Simulation summary

cubic Mn3HgB (Pm-3m) was studied in DFT-r2SCAN, where its formation energy from the elements equals -0.06 eV/atom. tetragonal lithium hexafluoromolybdate(IV) (Li2MoF6) (P42/mnm) was studied in DFT-PBE, where its net magnetization equals 0.22 μB per atom. Within DFT-r2SCAN, hexagonal nickel polonide (NiPo) (P63/mmc) is found to have a V/N of 20.2 Å³/atom. CoBO3 (P21/c) was studied in DFT-r2SCAN, where its V/N equals 7.7 Å³/atom. Within DD-RSH-CAM, magnesite (magnesium carbonate) is found to have a calculated DD-RSH-CAM minimum direct gap minus fundamental gap of 0.39 eV. Th7Ni3 (P63mc) was studied in DFT-PBE, where its formation energy from the elements equals -0.28 eV/atom. Within r2SCAN+rVV10, orthorhombic Rb3SiTe4 (Cmcm) is found to have a formation energy from the elements of -0.76 eV/atom. orthorhombic BaAuTeF (Cmme) was studied in r2SCAN+rVV10, where its mass density equals 7.72 g/cc and its cohesive energy equals 4.49 eV/atom.